Simulation summary

At the RPBE level, ZnMg7O8 in P2/m shows a calculated Eg^dir of 3.740 eV.
According to PBE, PbAu2S3 in Cc (under uniaxial strain of +0.5% in the [010] direction) has a first-shell Au bond distance (max.) of 2.313 Å.